Computed values

When Ag2ZnSiS4 [Pmn21] is calculated with SCAN+rVV10, the theoretical E_gap is 1.76 eV. Measurements on Ag2ZnSiS4 (Pc) find an optical gap of 3.28 eV.
We ran MS2 on P4 Sn3 [P-43m, #215] and found that its theoretical E_gap is 1.26 eV.
When Ni1 V2 [Fmmm, #69] is calculated with HISS, the theoretical E_gap is 0.00 eV.
We ran r2SCAN+rVV10+SOC on Hf2ZrSiO8 [I-42m] and found that its theoretical E_gap is 4.70 eV.
We ran HSEsol on antiperovskite Lu3AlC [Pm-3m, #221] and found that its theoretical E_gap is 0.00 eV.
When Bi1 Cs1 Li2 [Pmmn, #59] is calculated with DD-RSH-CAM, the theoretical E_gap is 1.16 eV.
We ran r2SCAN+SOC on Ge2 Ta1 Ti3 [P-3m1, #164] and found that its theoretical E_gap is 0.00 eV.
We ran mTASK on HfGe2 [Cmcm] and found that its theoretical E_gap is 0.00 eV. As measured, it has a band gap of 0 eV (a metal, no gap).
When Ga2 Mg1 Se1 Te3 [P1, #1] is calculated with M06, the theoretical E_gap is 2.89 eV.
We ran HSE06 hybrid DFT on Au1 Mo1 [Pmmn, #59] and found that its theoretical E_gap is 0.00 eV.
We ran HSE06+D3(BJ) on Ag2 Cl6 Te1 [R-3, #148] and found that its theoretical E_gap is 3.49 eV.
We ran r2SCAN meta-GGA on Pt8 W1 [I4/mmm, #139] and found that its theoretical E_gap is 0.00 eV.